[SevenNet-0 (machine-learned potential)] CaHgOS (No. 186), +0.8% isotropic strain within the (0001) plane: strain energy = 0.957 meV atom⁻¹, average in-plane stress (tensile positive) = 0.923 GPa
[PBE+D3(BJ)] GaNbS₂Se₂ (No. 156), lattice parameters set to ScNbS₂Se₂ values: nearest-neighbor distance averaged over all atoms = 2.512 Å, ⟨d⟩ from the Ga site to its 6 NNs = 2.550 Å